1. wet-etch step in which F⁻(aq) cleaves the Si-Si bond of Si(GeH3)(SiH3)(OH)-SiH3 (cluster model of SiGe), 3 extra explicit H2O, [etchant] = 1 M, associative alternative to the lowest pathway found: r2SCAN-D4/SMD//B3LYP-D4 (remark: this method missed its lab check) Gibbs energy barrier at 25 °C (largest rise from the reactants or any minimum reached first) 74.4 kJ/mol
2. glassy phosphosilicate network of composition Si32P4O74 with 0.125 P atoms per Si, reaction P-O + HCl → P-Cl + H-O of one molecule with one P-O bond, one bond selected for low product energy, r = 1.58 Å, CN(attacked P) = 4 O, CN(leaving O) = 1 P + 1 Si, angle at the leaving atom 143°: rev-vdW-DF2 on r2SCAN+rVV10 geometries (remark: barely checked against measurements; the glass is a bond-switching model; probably about 0.2 eV too low, to judge by coupled cluster on molecules) transition-state energy (relative to the free gas and the empty glass) 2.42 eV, activation barrier (from the molecule's lowest state beside the bond) 2.47 eV
3. a-InGaZnO4 obtained at a quenching rate of 270 K ps⁻¹, O atom (bonded to 2 In and 2 Ga; 3.30 Å from the defect) at an O vacancy (charge +2; the missing O was bonded to 2 In and 1 Zn; nearest metals Zn at 2.0 Å, In at 2.0 Å, In at 2.6 Å, Ga at 3.1 Å and Ga at 3.2 Å): DFT (r2SCAN) (remark: such values missed their lab check; a learned potential made the glass) quadrupole coupling C_Q of ¹⁷O 3.56 MHz, field-gradient asymmetry η 0.41
4. C2H4 adsorbed on Si-terminated IrSi(011) (axes b < a < c): optB88-vdW//rev-vdW-DF2 (remark: the same calculation in rev-vdW-DF2 missed its lab check on binding energies) harmonic free energy of adsorption at 10 Pa (200 °C) 0.19 eV, harmonic free energy of adsorption at 10 Pa (300 °C) 0.45 eV, harmonic free energy of adsorption at 10 Pa (400 °C) 0.70 eV
5. ZrGe2 [Cmcm], axes c < a < b: r2SCAN + Boltzmann transport with electron-phonon scattering (remark: this method missed its lab check on Hall coefficients for a constant mean free path; so anisotropic that a polycrystal's value can lie far from the mean) ordinary weak-field Hall coefficient at 295 K (negative if electron-like) (field along a) -31.2 ×10⁻¹⁰ m³/C, ordinary weak-field Hall coefficient at 295 K (negative if electron-like) (field along b) -2.50 ×10⁻¹⁰ m³/C, ordinary weak-field Hall coefficient at 295 K (negative if electron-like) (field along c) -36.5 ×10⁻¹⁰ m³/C, ordinary weak-field Hall coefficient at 295 K (negative if electron-like) (averaged over directions) -23.4 ×10⁻¹⁰ m³/C, phonon-limited Hall mobility at 295 K (from the means over directions) 89 cm²/(V s)
6. amorphous Si3N4 with 4.3 NH2 and 4.3 NH per 100 Å² of surface, reaction N-H* + Ru(EtCp)2 → N-Ru(EtCp)* + EtCpH (Ru(EtCp)2 = bis(ethylcyclopentadienyl)ruthenium) at a full inhibitor layer of HCOOH (bound by HCOOH + NH2* → CHO2* + NH3; 4.3 per nm²), cell footprint 1.16 nm², gas pressure set to 10 Pa: transition-state theory on ωB97M-V//r2SCAN+rVV10 (remark: not checked against measurements; its edge-sharing tetrahedra may be unusually reactive; one patch of a glass that a learned potential made; the slab has a lower form; with estimated vibrations) Arrhenius activation energy of the reaction from the adsorbed state (250 °C) 3.42 eV, log10 of the rate constant of the reaction from the adsorbed state in s⁻¹ (250 °C) -20.1, log10 of the reverse rate constant in s⁻¹ (250 °C) 1.3, Arrhenius activation energy of desorption of the gaseous product (250 °C) 1.27 eV, log10 of the rate constant of desorption of the gaseous product in s⁻¹ (250 °C) 6.2, log10 of the reaction probability per collision (250 °C) -27.5
7. isolated slab with 6 metal-atom layers built from bulk P21/c HfO2 in the (001) orientation, +1.5% equibiaxial strain, adsorbate-free: HSE06 on r2SCAN+rVV10 geometries (remark: not checked against measurements; the k-mesh can miss a band edge) ionisation energy (mean of both faces) 7.96 eV, electron affinity (mean of both faces) 2.74 eV, computed band gap (counting any surface states) 5.22 eV
8. a-SiO2, one Kr atom, most stable location in one simulation box, center-to-nearest-atom distance in undisturbed glass: 3.54 Å, shortest contact: Kr···O 3.55 Å: rev-vdW-DF2 on r2SCAN+rVV10 geometries (remark: not checked against measurements; a learned potential made the glass) solution energy (from the free gas, negative if bound) -0.36 eV
9. monoclinic ZrO2(-111), hydroxylated (4.5 bridging OH per nm²), reaction [C4H9O]* + Ru(tmm)(CO)3 → [C4H9O]Ru(tmm)(CO)2* + CO (Ru(tmm)(CO)3 = tricarbonyl(trimethylenemethane)ruthenium) at a full inhibitor layer of butanal (bound by butanal + H* → C4H9O*; 3.0 per nm²), surface cell area 1.33 nm²: r2SCAN+rVV10 (remark: not checked against measurements) reaction energy (from the separated reactants to the adsorbed products) 1.49 eV
10. bond scission in adsorbed Si2H6 to give 2 SiH3* on Mo(111): harmonic transition-state theory on r2SCAN+rVV10//rev-vdW-DF2 (remark: the same calculation in rev-vdW-DF2 missed its lab check on barriers; it probably has a faster way to split) log10 of the forward rate constant in s⁻¹ (200 °C) 12.8, log10 of the forward rate constant in s⁻¹ (300 °C) 12.7, log10 of the forward rate constant in s⁻¹ (400 °C) 12.7, log10 of the backward rate constant in s⁻¹ (300 °C, per site at unit coverages) -19.1, log10 of the reaction probability per collision from the gas (300 °C) 0.0
11. neutral Ga atom interacting with a neutral Ag atom in vacuum, stationary Ga atom bombarded by Ag at the stated lab energy, classical treatment, repulsive wall only, lowest state found: scalar-relativistic r2SCAN (remark: not checked against measurements) nuclear stopping cross section (at 255 eV) 533 eV Å², nuclear stopping cross section (at 764 eV) 1030 eV Å², nuclear stopping cross section (at 2547 eV) 1850 eV Å², nuclear stopping cross section (at 7641 eV) 2960 eV Å²
12. gas-phase dissociative ionization e⁻ + SiMe2(NiPr2) → SiMe(NiPr2)⁺ + CH3 + 2 e⁻: r2SCAN-D4//ωB97X-D3(BJ) (remark: not checked against measurements) thermochemical threshold energy at 0 K 9.05 eV
13. short-circuited CoSi2/o-Hf0.5Zr0.5O2/CoSi2 heterostructure (polar Pca2_1 phase, Si-terminated electrodes, all layers (001)-oriented), 16 cation planes thick, ordered alloy, fluorite-type CoSi2 strained to fit the film, abrupt single-domain model, polarization counted from cubic fluorite, at the interface that the polarization points away from: r2SCAN+rVV10 (remark: not checked against measurements; the electrode is strained by up to 5.1%) areal density of contacts from the film's Hf to the electrode's Si 11.4 per nm², shortest length of contacts from the film's Hf to the electrode's Si 3.21 Å, mean length of contacts from the film's Hf to the electrode's Si 3.32 Å
14. an adlayer of MeCp on Si-terminated ZrSi2(021) (axes c < a < b), 0.92 nm² cell: r2SCAN+rVV10//rev-vdW-DF2 (remark: not checked against measurements) mean formation energy per adsorbate (1.1 per nm², against CH4(g) and H2(g)) 6.14 eV, mean formation energy per adsorbate (2.2 per nm², against CH4(g) and H2(g)) 6.34 eV, mean formation energy per adsorbate (3.3 per nm², against CH4(g) and H2(g)) 6.64 eV, mean formation energy per adsorbate (4.4 per nm², against CH4(g) and H2(g)) 6.89 eV, mean formation energy per adsorbate (5.5 per nm², against CH4(g) and H2(g)) 7.31 eV
15. bixbyite In2O3 [Ia-3], Zr on In's site, C2-symmetric In site, charge +1, no free-carrier scattering, 1e20 defects/cm³: HSE06 (partly with r2SCAN force constants) + T-matrix and Boltzmann transport (remark: the same calculation in r2SCAN missed its lab check on dopants that give free carriers; the defect's scattering is probably a little low) lattice thermal conductivity at 300 K (with only the defect's force-constant change) 12.5 W/(m K)
16. (SH)_N in free-standing monolayer h-BN: r2SCAN+rVV10 (remark: not checked against measurements) formation energy when neutral (from α-S, H2 gas and N2 gas) 3.35 eV
17. [Cd(NH2OH)(OH)(H2O)4]+ in aqueous media, octahedral, singlet, ligand bound by 1 amine N, protonated at O on N; ligand, in any protonation state: hydroxylamine: ωB97M-V/SMD//B3LYP-D4 with no outer waters Wiberg bond order from Cd to the ligand's amine N 0.14, Wiberg bond order from Cd to hydroxide 0.19, lowest Wiberg bond order from Cd to water 0.08, highest Wiberg bond order from Cd to water 0.10
18. zinc-blende BP [F-43m], interstitial Ta: hybrid DFT (HSE06) (remark: a lower state may be missing; this method missed its lab check on levels) zero phonon line (hole capture at charge 0) 1.17 eV, relaxation energy (hole capture at charge 0) 0.08 eV, emission peak if radiative (hole capture at charge 0) 1.08 eV, emission width at 300 K (hole capture at charge 0) 0.16 eV
19. the aqueous conversion of [Fe(NH3)2(H2O)4]²⁺ (octahedral, quintet) to [Fe(NH3)2(H2O)3]²⁺ (trigonal bipyramidal, quintet), balanced by liquid water: LC-ωPBE-D3(BJ)/SMD//B3LYP-D4 with no outer waters (remark: not checked against measurements) standard Gibbs energy change at 25 °C 2.1 kJ/mol
20. the gas-phase dissociative ionization e⁻ + MoF5(NHMe) → MoF5⁺ + NHMe + 2 e⁻: B2GP-PLYP-D3(BJ)//ωB97X-D3(BJ) (remark: not checked against measurements) thermochemical threshold energy at 0 K 12.39 eV
21. gaseous PtMe(cod), name: (1,5-cyclooctadiene)(methyl)platinum: binary-encounter-Bethe (BEB) theory on Hartree-Fock orbitals with an ωB97M-V threshold (remark: not checked against measurements; Hartree-Fock's electronic state may differ from DFT's) peak total electron-impact ionization cross section 28.4 Å², electron energy at the peak of the ionization cross section 74 eV
22. a-In–Ga–Zn–O with cation ratio In:Ga:Zn = 1:3:6, O atom (neighbours Ga at 1.80 Å (which has 4 O), Zn at 1.90 Å (4 O), Zn at 2.13 Å (5 O)), sample 2, generated by quenching, no defect introduced, smeared by 1 eV, energy axis anchored to the peak position measured for ZnO: r2SCAN with a full core hole (remark: not checked against measurements; a learned potential made the glass) peak cross-section of the O K-edge absorption (1st of 3 peaks) 0.89 Mb, peak cross-section of the O K-edge absorption (2nd of 3 peaks) 0.91 Mb, peak cross-section of the O K-edge absorption (3rd of 3 peaks) 0.34 Mb
23. a-In–Ga–Zn–O with cation ratio In:Ga:Zn = 1:3:2, Ga atom (bonded to 4 O at 1.81 to 1.91 Å) (the higher in coupling of 2 such), pristine, quenched model 5: LAK on r2SCAN geometries (remark: such values missed their lab check; a learned potential made the glass; the sign means little, as η is near 1) quadrupole coupling C_Q of ⁷¹Ga 12.9 MHz
24. the gas-phase reaction SiH3I → SiH3 + I: r2SCAN+rVV10//PBE0-D3(BJ) (remark: not checked against measurements) reaction enthalpy at 298 K 294.8 kJ/mol
25. a-In–Ga–Zn–O with cation ratio In:Ga:Zn = 3:1:2, O atom (bonded to 2 In and 1 Ga; 3.11 Å from the defect) at interstitial H (charge -1; as H on metal; nearest metals In at 1.7 Å, Ga at 2.9 Å, In at 3.0 Å, In at 3.4 Å and In at 3.4 Å): DFT (r2SCAN) (remark: such values missed their lab check; a learned potential made the glass; usually not the lowest form at this charge) quadrupole coupling C_Q of ¹⁷O 4.64 MHz, field-gradient asymmetry η 0.41
26. 4H-SiC (P63mc) with As on 6.25% of the C sites (3.0×10²¹ cm⁻³), periodic array of neutral dopants, site beside 4 Si (hexagonal), at the undoped r2SCAN lattice, site symmetry 3m, no spin-orbit coupling: TASK on r2SCAN geometries (remark: not checked against measurements; another form is close in energy, and other methods may prefer it; its carriers are neither clearly free nor bound; the valence band edge is ill-defined) shift on doping of the lowest level into which the valence band edge splits -0.391 eV, spectral weight of the lowest level into which the valence band edge splits 49 %, shift on doping of the second-lowest level into which the valence band edge splits 0.757 eV, spectral weight of the second-lowest level into which the valence band edge splits 44 %
27. wurtzite GaN with Y on 33.3% of the cation sites, (0001) film at 0% biaxial strain, one quasi-random Ga32Y16N48 cell: r2SCAN+rVV10 density 5.652 g/cm³, effective polar phonon frequency (perpendicular to c) 483 cm-1, effective polar phonon frequency (along c) 397 cm-1
28. monoclinic (P21/c) ZrO2 with La on 12.5% of the cation sites and compensating vacancies on 3.12% of the O sites, clamped to the polar phase's (001) plane at -2% biaxial strain, in its own lowest orientation, one quasi-random Zr28La4O62 cell: r2SCAN+rVV10 (remark: not checked against measurements) computed band gap (counting any defect levels) 4.09 eV
29. gaseous AlMe2(CH2Ph): PBE0-D3(BJ) dipole moment 0.34 D, HOMO energy -6.30 eV, computed HOMO-LUMO gap 5.60 eV, zero-point energy 496.1 kJ/mol, standard entropy at 298 K 455 J/(mol K), harmonic wavenumber of the strongest infrared band 748 cm-1
30. Ru(0001)-(1×1)-H with H in all fcc hollows, N atom (bonded to 2 H, and to 2 Ru of the surface) of intact adsorbed NH2, 0.99 nm⁻² coverage: RPBE ΔSCF on r2SCAN+rVV10 geometries (remark: at best metastable, as a reacted form is lower; a bond of the surface opens) core-level N 1s binding energy (from the Fermi level, calibrated to one measured line) 398.18 eV
31. gas-phase reaction SiMe3(iPr) → SiHMe3 + propene: ωB97M(2)//PBE0-D3(BJ) (remark: not checked against measurements) activation enthalpy at 298 K (one step) 381.3 kJ/mol
32. a-In–Ga–Zn–O with cation ratio In:Ga:Zn = 3:1:1, Zn atom (with a share of the trapped electrons; neighbours O at 1.97, 1.98 and 2.12 Å; nearest metal Ga at 2.33 Å; 3.91 Å from the defect) at interstitial H (charge -1; as a hydroxyl; nearest metals In at 2.6 Å, In at 2.6 Å, In at 3.2 Å, Ga at 3.3 Å and Zn at 3.7 Å): HSE06 on r2SCAN geometries (remark: such values missed their lab check; a learned potential made the glass; metals trap two of the electrons, and in HSE06 such forms are almost never as stable as charge +1; the sign means little, as η is near 1) quadrupole coupling C_Q of ⁶⁷Zn 23.7 MHz, field-gradient asymmetry η 0.92